Simulation summary

## gas-phase reaction Ge(EtCp)2 → Ge(EtCp) + EtCp
PBE0-D3(BJ) results
d_min(Ge-C) to the leaving ligand in the reactant: 2.330 angstrom
longest Ge-C bond length to the leaving ligand in the reactant: 2.759 angstrom
total Wiberg-Mayer bond order to the dissociating ligand: 1.05
sum of Bader atomic charges over the leaving ligand in the reactant: -0.44 e
bond snapping energy (electronic, unrelaxed fragments): 309 kJ mol⁻¹